crystal & space group & case & functional & remark & result & measured \\
\hline
CsMg5Ge2Sb & P42/mnm & - & HSE06 hybrid DFT & - & computed E$_{gap}$ 0.22 eV & - \\
La$_4$Bi$_2$O$_3$(2 1 1) & #134 & - & r2SCAN+rVV10 & - & surface energy per unit area 0.93 J/m2 & - \\
BeGeN$_2$(3 2 0) & #33 & - & r2SCAN meta-GGA & may be polar & surface energy per unit area 2.36 J/m2 & - \\
CsTl$_3$Br$_4$ & #221 & - & HSE06 hybrid DFT & - & computed E$_{gap}$ 2.98 eV & - \\
CaZrO2 & P63/mmc & temperature: 300 & r2SCAN meta-GGA & - & κ$_L$ along the highest-κ direction at room temperature (r2SCAN, BTE) 31.73 W m-1 K-1; r2SCAN-BTE orientationally averaged lattice thermal conductivity at room temperature in the isotopically pure limit 29.61 W m-1 K-1; 4-phonon to total scattering rate ratio for heat-carrying modes (phonon BTE, r2SCAN, 300 K) 2.7 %; mean free path above which phonons carry half of the heat at room temperature (Boltzmann transport, r²SCAN) 58.8 nm; r2SCAN-BTE κ$_l$ ∥ a at room temperature 31.73 W m-1 K-1; κ$_{ph}$(300 K) parallel to b from the Peierls–Boltzmann equation at the r²SCAN level 31.73 W m-1 K-1 & - \\
BaSbF & #11 & - & r2SCAN meta-GGA & - & total magnetic moment per atom 0.00 Bohr magnetons per atom & - \\
Cs$_4$In$_4$O$_7$ & #5 & - & r2SCAN+rVV10 & - & E$_f$ -1.64 eV atom⁻¹ & - \\
iridium monoboride (IrB) & #216 & - & r2SCAN+rVV10 & - & crystallographic density D$_x$ 13.14 g cm⁻³; E$_{compound}$ − E$_{competing}$ phases 291 meV atom⁻¹; cohesive energy (E$_{coh}$) 6.89 eV atom⁻¹ & - \\
Mg$_{13}$GeO$_{12}$ & #194 & - & r2SCAN meta-GGA & - & crystallographic density D$_x$ 3.74 g cm⁻³; E$_{compound}$ − E$_{competing}$ phases 40 meV atom⁻¹; cohesive energy (E$_{coh}$) 5.04 eV atom⁻¹; density of states at the Fermi level 0.02 per eV per atom & - \\
Cs$_2$K$_4$Pd$_3$C$_6$ & #20 & temperature: 300 & Boltzmann equation in r2SCAN & - & κ$_l$,avg (300 K, phonon BTE, r2SCAN) 2.02 W m-1 K-1; smallest principal value of the lattice thermal conductivity tensor at room temperature from the Boltzmann transport equation with r²SCAN 0.41 W m-1 K-1; ratio of maximum to minimum directional lattice thermal conductivity at room temperature from the Boltzmann transport equation with the r2SCAN functional 7.06; mean fractional phonon linewidth ⟨Γ/ω⟩ at room temperature from r²SCAN 5.1 %; relative coherence contribution to the lattice thermal conductivity at room temperature (r2SCAN) 45 % & - \\
LiSc$_3$S$_4$ & #166 & - & r2SCAN+rVV10 & - & transparency bandwidth above the lowest plasmon energy 0.47 eV; hyperbolic window width ΔE 0.49 eV; CIELAB chroma 28; L* 38; a* (CIE 1976 L*a*b*) 26; CIE b* -11 & - \\
AgCuGa$_2$Te$_2$Se$_2$ & #5 & - & HSE06 hybrid DFT & - & computed E$_g$^dir 1.19 eV & - \\
BaCaHgSb$_2$ & #36 & temperature: 300 & Boltzmann equation in PET-MAD, on a structure that the potential relaxed and DFT didn't & - & direction-averaged lattice thermal conductivity at room temperature from the phonon BTE with a machine-learning interatomic potential 0.75 W m-1 K-1; MLIP-BTE lattice thermal conductivity κ$_L$ in the best-conducting direction at room temperature 0.96 W m-1 K-1; Boltzmann-transport lattice thermal conductivity κ$_l$ along the poorest-conducting direction at room temperature from a machine-learned force field 0.54 W m-1 K-1; anisotropy factor κ$_{lat}$(max)/κ$_{lat}$(min) at room temperature from the BTE with MLIP force constants 1.78; Tr(κ$_L$)/3 of the isotope-pure crystal at room temperature from the phonon Boltzmann equation with an ML interatomic potential 0.76 W m-1 K-1; MLIP-predicted mean relative line width of the phonon modes at room temperature from the Peierls-Boltzmann equation 3.20 % & - \\
IrVO4 & I41md & - & r2SCAN+U & - & total magnetic moment per atom 0.30 Bohr magnetons per atom & - \\
InGa$_3$As$_4$ & #121 & - & r2SCAN+rVV10 & - & computed E$_{gap}$ 0.70 eV & In0.25Ga0.75As (alloy, F-43m): band gap = 1.18 eV (film, strained on GaAs, optical measurement) \\
Mg$_2$HgZnSe$_4$ & #121 & - & r2SCAN+rVV10 & - & cell volume per atom 25.7 Å³/atom & - \\